1. ZnHf2La (space group No. 123): PBEsol (remark: without LO-TO splitting) maximum zone-center phonon frequency (no LO-TO splitting) 164 1/cm
2. Al3NPAs (space group No. 156): PET-OMAD-S (machine-learned potential) lowest q = 0 optical phonon frequency ν_opt (minus sign if imaginary) 77.75 1/cm
3. NiAl4Ga (space group P4/mmm), on the lattice of NiAl4Si: PET-OMat-S (machine-learned potential) lowest q = 0 optical phonon frequency ν_opt (minus sign if imaginary) 136.7 1/cm
4. AuBaP (space group No. 194): WC calculated bandgap 0.00 eV
5. anti-ReO3-type Na3N: HSE06 calculated bandgap 0.00 eV
6. SnSi3 (space group No. 8), (001) in-plane biaxial strain of +1.5%: PBEsol lowest q = 0 optical phonon frequency ν_opt (minus sign if imaginary) 56.24 1/cm
7. IrCoLuGe2 (space group No. 119): WC density of states N(E) averaged over approximately E_F ± 0.2 eV 0.444 states/eV per atom
8. γ-N: HSE06+D3 (remark: doubtful: two programs disagree under rVV10) cell volume per atom 21.0 Å^3/atom
9. ZnNiIrTi (space group No. 119): r2SCAN electrical resistivity at 300 K 12.5 μΩ cm
10. MgCN2 (space group No. 166), uniaxial strain ∥ [11-20]: -1%: PBEsol cell volume per atom 10.8 Å^3/atom
11. ReLi3O4 (space group No. 121), under 5 GPa: SCAN+rVV10 calculated bandgap 0.72 eV
12. LaLuC2 (space group No. 166): WC (remark: doubtful) average electron speed at the Fermi level 2.851 10⁵ m/s